Calculated properties

crystal; space group; case; theory; remark; result
Ga4S3Se3; P2/m; -; PBE+D3(BJ); -; formation energy per atom -0.6 eV/atom
trigonal B3NAs2; P3m1, no. 156; -; PET-OMAD-S (machine-learned potential); -; formation energy per atom 0.1 eV/atom
trigonal Sn2GeSe3; P-3m1, no. 164; -; DFT-PBEsol; -; "unit-cell parameter a 4.111 angstrom; unit-cell parameter c 10.11 angstrom; mass density 6.138 g/cm3; mean nearest-neighbour (NN) spacing 2.889 angstrom; shortest center-to-vertex distance in the Ge coordination polyhedron 2.820 angstrom; d_max from Ge to its first coordination shell 2.820 angstrom"
CsCl-type RuSi; Pm-3m; -; DFT-PBEsol; without LO-TO splitting; highest-frequency Γ mode without LO–TO splitting 238 cm⁻¹
cubic NaPb; Pm-3m, no. 221; -; PET-OMat-S (machine-learned potential); -; "elastic stiffness coefficient c11 21.44 GPa; elastic stiffness coefficient c12 22.27 GPa; elastic stiffness coefficient c44 19.02 GPa"
HgCdSeTe; Pmm2; -; PET-OMat-S (machine-learned potential); -; formation energy per atom -0.3 eV/atom
BaPtSb; P-6m2; -; DFT-PBE; -; lowest zone-center optical phonon frequency (negative if imaginary) 53.25 cm⁻¹
cubic Ba2ZrTiO6; Fm-3m, no. 225; -2% biaxial strain in the (001) plane; rigid-ion Morse (force field); -; volume per atom 13 Å³ per atom